formula	system	method	remark	result
an isolated pair of neutral In and Ta atoms	lowest electronic state found, relative to the separate atoms	scalar-relativistic Hartree-Fock	not checked against measurements	interaction potential at an internuclear distance of 0.4 Å 7969.1 eV; interaction potential at an internuclear distance of 0.45 Å 5488.8 eV; interaction potential at an internuclear distance of 0.5 Å 3887.9 eV; interaction potential at an internuclear distance of 0.6 Å 2107.3 eV; interaction potential at an internuclear distance of 0.7 Å 1209.2 eV; interaction potential at an internuclear distance of 0.8 Å 711.0 eV
an isolated pair of neutral P and Ti atoms	lowest electronic state found, relative to the separate atoms	scalar-relativistic Hartree-Fock	not checked against measurements	interaction potential at an internuclear distance of 1 Å 75.59 eV; interaction potential at an internuclear distance of 1.1 Å 48.88 eV; interaction potential at an internuclear distance of 1.2 Å 32.35 eV; interaction potential at an internuclear distance of 1.3 Å 21.58 eV; interaction potential at an internuclear distance of 1.4 Å 14.60 eV; interaction potential at an internuclear distance of 1.5 Å 9.930 eV
isolated system of one neutral magnesium atom and one neutral thallium atom	lowest electronic state found, relative to the separate atoms	scalar-relativistic PBE0	not checked against measurements; lacks spin-orbit coupling, which matters here	interaction potential at an internuclear distance of 1.5 Å 17.42 eV; interaction potential at an internuclear distance of 1.6 Å 12.25 eV; interaction potential at an internuclear distance of 1.8 Å 6.159 eV; interaction potential at an internuclear distance of 2 Å 2.882 eV; interaction potential at an internuclear distance of 2.2 Å 1.158 eV; interaction potential at an internuclear distance of 2.4 Å 0.264 eV
isolated system of one neutral krypton atom and one neutral rhenium atom	lowest electronic state found, relative to the separate atoms	scalar-relativistic Hartree-Fock	not checked against measurements; lacks spin-orbit coupling, which matters here	interaction potential at an internuclear distance of 3 Å 0.609 eV; interaction potential at an internuclear distance of 3.25 Å 0.360 eV; interaction potential at an internuclear distance of 3.5 Å 0.211 eV; interaction potential at an internuclear distance of 3.75 Å 0.123 eV
an isolated pair of neutral Nb and Mo atoms	lowest electronic state found, relative to the separate atoms	scalar-relativistic ωB97M-V	not checked against measurements	interaction potential at an internuclear distance of 0.7 Å 840.8 eV; interaction potential at an internuclear distance of 0.8 Å 508.7 eV; interaction potential at an internuclear distance of 0.9 Å 302.8 eV; interaction potential at an internuclear distance of 1 Å 178.9 eV; interaction potential at an internuclear distance of 1.1 Å 105.4 eV; interaction potential at an internuclear distance of 1.2 Å 61.20 eV
an isolated pair of neutral He and Sn atoms	lowest electronic state found, relative to the separate atoms	scalar-relativistic MP2	not checked against measurements	interaction potential at an internuclear distance of 0.1 Å 6729.1 eV; interaction potential at an internuclear distance of 0.125 Å 4644.7 eV; interaction potential at an internuclear distance of 0.15 Å 3382.9 eV; interaction potential at an internuclear distance of 0.2 Å 2013.7 eV; interaction potential at an internuclear distance of 0.25 Å 1306.2 eV; interaction potential at an internuclear distance of 0.3 Å 877.5 eV
isolated system of one neutral iron atom and one neutral xenon atom	lowest electronic state found, relative to the separate atoms	scalar-relativistic PBE0	not checked against measurements	interaction potential at an internuclear distance of 1.3 Å 46.91 eV; interaction potential at an internuclear distance of 1.4 Å 31.33 eV; interaction potential at an internuclear distance of 1.5 Å 21.13 eV; interaction potential at an internuclear distance of 1.6 Å 14.38 eV; interaction potential at an internuclear distance of 1.8 Å 6.899 eV; interaction potential at an internuclear distance of 2 Å 3.377 eV
an isolated pair of neutral B and Tl atoms	lowest electronic state found, relative to the separate atoms	scalar-relativistic CCSD(T)	not checked against measurements; lacks spin-orbit coupling, which matters here	interaction potential at an internuclear distance of 0.8 Å 138.3 eV; interaction potential at an internuclear distance of 0.9 Å 85.59 eV; interaction potential at an internuclear distance of 1 Å 54.32 eV; interaction potential at an internuclear distance of 1.1 Å 35.00 eV; interaction potential at an internuclear distance of 1.2 Å 22.62 eV; interaction potential at an internuclear distance of 1.3 Å 14.46 eV
isolated system of one neutral selenium atom and one neutral tantalum atom	lowest electronic state found, relative to the separate atoms	scalar-relativistic Hartree-Fock	not checked against measurements; lacks spin-orbit coupling, which matters here	interaction potential at an internuclear distance of 1.6 Å 13.46 eV; interaction potential at an internuclear distance of 1.8 Å 3.268 eV; interaction potential at an internuclear distance of 2 Å -1.057 eV
an isolated pair of neutral Ni and Pd atoms	lowest electronic state found, relative to the separate atoms	scalar-relativistic r2SCAN	not checked against measurements	interaction potential at an internuclear distance of 1.3 Å 28.76 eV; interaction potential at an internuclear distance of 1.4 Å 17.02 eV; interaction potential at an internuclear distance of 1.5 Å 9.506 eV; interaction potential at an internuclear distance of 1.6 Å 4.686 eV; interaction potential at an internuclear distance of 1.8 Å -0.181 eV; interaction potential at an internuclear distance of 2 Å -1.912 eV
isolated system of one neutral xenon atom and one neutral bismuth atom	lowest electronic state found, relative to the separate atoms	scalar-relativistic LDA	not checked against measurements; lacks spin-orbit coupling, which matters here	interaction potential at an internuclear distance of 1.2 Å 174.1 eV; interaction potential at an internuclear distance of 1.3 Å 119.1 eV; interaction potential at an internuclear distance of 1.4 Å 82.79 eV; interaction potential at an internuclear distance of 1.5 Å 58.12 eV; interaction potential at an internuclear distance of 1.6 Å 40.99 eV; interaction potential at an internuclear distance of 1.8 Å 20.38 eV
isolated system of one neutral sodium atom and one neutral strontium atom	lowest electronic state found, relative to the separate atoms	scalar-relativistic PBE0	not checked against measurements	interaction potential at an internuclear distance of 0.2 Å 7994.5 eV; interaction potential at an internuclear distance of 0.25 Å 5011.7 eV; interaction potential at an internuclear distance of 0.3 Å 3278.3 eV; interaction potential at an internuclear distance of 0.35 Å 2234.6 eV; interaction potential at an internuclear distance of 0.4 Å 1586.1 eV; interaction potential at an internuclear distance of 0.45 Å 1166.8 eV
isolated system of one neutral vanadium atom and one neutral xenon atom	lowest electronic state found, relative to the separate atoms	scalar-relativistic CCSD(T)	not checked against measurements	interaction potential at an internuclear distance of 0.4 Å 3774.3 eV; interaction potential at an internuclear distance of 0.45 Å 2744.3 eV; interaction potential at an internuclear distance of 0.5 Å 2011.7 eV; interaction potential at an internuclear distance of 0.6 Å 1101.9 eV; interaction potential at an internuclear distance of 0.7 Å 652.8 eV; interaction potential at an internuclear distance of 0.8 Å 415.1 eV
isolated system of one neutral neon atom and one neutral copper atom	lowest electronic state found, relative to the separate atoms	scalar-relativistic Hartree-Fock	not checked against measurements	interaction potential at an internuclear distance of 1 Å 44.86 eV; interaction potential at an internuclear distance of 1.1 Å 27.08 eV; interaction potential at an internuclear distance of 1.2 Å 16.46 eV; interaction potential at an internuclear distance of 1.3 Å 10.21 eV; interaction potential at an internuclear distance of 1.4 Å 6.532 eV; interaction potential at an internuclear distance of 1.5 Å 4.361 eV
isolated system of one neutral copper atom and one neutral iodine atom	lowest electronic state found, relative to the separate atoms	scalar-relativistic PBE0	not checked against measurements	interaction potential at an internuclear distance of 0.7 Å 717.5 eV; interaction potential at an internuclear distance of 0.8 Å 435.5 eV; interaction potential at an internuclear distance of 0.9 Å 262.9 eV; interaction potential at an internuclear distance of 1 Å 159.2 eV; interaction potential at an internuclear distance of 1.1 Å 97.65 eV; interaction potential at an internuclear distance of 1.2 Å 60.63 eV
isolated system of one neutral strontium atom and one neutral osmium atom	lowest electronic state found, relative to the separate atoms	scalar-relativistic r2SCAN	not checked against measurements; lacks spin-orbit coupling, which matters here	interaction potential at an internuclear distance of 1.1 Å 139.6 eV; interaction potential at an internuclear distance of 1.2 Å 86.60 eV; interaction potential at an internuclear distance of 1.3 Å 53.52 eV; interaction potential at an internuclear distance of 1.4 Å 32.58 eV; interaction potential at an internuclear distance of 1.5 Å 19.33 eV; interaction potential at an internuclear distance of 1.6 Å 11.06 eV
an isolated pair of neutral As and Pb atoms	lowest electronic state found, relative to the separate atoms	scalar-relativistic PBE0	not checked against measurements	interaction potential at an internuclear distance of 0.8 Å 603.7 eV; interaction potential at an internuclear distance of 0.9 Å 370.5 eV; interaction potential at an internuclear distance of 1 Å 229.5 eV
isolated system of one neutral nitrogen atom and one neutral zinc atom	lowest electronic state found, relative to the separate atoms	scalar-relativistic r2SCAN	not checked against measurements	interaction potential at an internuclear distance of 0.4 Å 840.9 eV; interaction potential at an internuclear distance of 0.45 Å 588.0 eV; interaction potential at an internuclear distance of 0.5 Å 417.8 eV; interaction potential at an internuclear distance of 0.6 Å 223.5 eV; interaction potential at an internuclear distance of 0.7 Å 128.2 eV; interaction potential at an internuclear distance of 0.8 Å 77.16 eV
an isolated pair of neutral F and Tc atoms	lowest electronic state found, relative to the separate atoms	scalar-relativistic CCSD(T)	not checked against measurements	interaction potential at an internuclear distance of 0.7 Å 231.6 eV; interaction potential at an internuclear distance of 0.8 Å 130.5 eV; interaction potential at an internuclear distance of 0.9 Å 75.82 eV; interaction potential at an internuclear distance of 1 Å 44.74 eV; interaction potential at an internuclear distance of 1.1 Å 26.04 eV; interaction potential at an internuclear distance of 1.2 Å 14.44 eV
isolated system of one neutral helium atom and one neutral calcium atom	lowest electronic state found, relative to the separate atoms	scalar-relativistic r2SCAN	not checked against measurements	interaction potential at an internuclear distance of 3.25 Å 0.118 eV; interaction potential at an internuclear distance of 3.5 Å 0.077 eV; interaction potential at an internuclear distance of 3.75 Å 0.050 eV
isolated system of one neutral beryllium atom and one neutral argon atom	lowest electronic state found, relative to the separate atoms	scalar-relativistic ωB97M-V	not checked against measurements	interaction potential at an internuclear distance of 1.3 Å 8.688 eV; interaction potential at an internuclear distance of 1.4 Å 6.040 eV; interaction potential at an internuclear distance of 1.5 Å 4.345 eV; interaction potential at an internuclear distance of 1.6 Å 3.241 eV; interaction potential at an internuclear distance of 1.8 Å 1.978 eV; interaction potential at an internuclear distance of 2 Å 1.289 eV
isolated system of one neutral calcium atom and one neutral iridium atom	lowest electronic state found, relative to the separate atoms	scalar-relativistic ωB97M-V	not checked against measurements; lacks spin-orbit coupling, which matters here	interaction potential at an internuclear distance of 1 Å 139.0 eV; interaction potential at an internuclear distance of 1.1 Å 85.55 eV; interaction potential at an internuclear distance of 1.2 Å 52.39 eV; interaction potential at an internuclear distance of 1.3 Å 31.39 eV; interaction potential at an internuclear distance of 1.4 Å 18.11 eV; interaction potential at an internuclear distance of 1.5 Å 9.865 eV
an isolated pair of neutral Nb and Ag atoms	lowest electronic state found, relative to the separate atoms	scalar-relativistic ωB97M-V	not checked against measurements	interaction potential at an internuclear distance of 1.3 Å 53.07 eV; interaction potential at an internuclear distance of 1.4 Å 34.58 eV; interaction potential at an internuclear distance of 1.5 Å 22.56 eV; interaction potential at an internuclear distance of 1.6 Å 14.65 eV; interaction potential at an internuclear distance of 1.8 Å 5.850 eV; interaction potential at an internuclear distance of 2 Å 1.797 eV
isolated system of one neutral barium atom and one neutral tungsten atom	lowest electronic state found, relative to the separate atoms	scalar-relativistic PBE0	not checked against measurements; lacks spin-orbit coupling, which matters here	interaction potential at an internuclear distance of 2 Å 2.678 eV; interaction potential at an internuclear distance of 2.2 Å 0.470 eV; interaction potential at an internuclear distance of 2.4 Å -0.482 eV; interaction potential at an internuclear distance of 2.6 Å -0.832 eV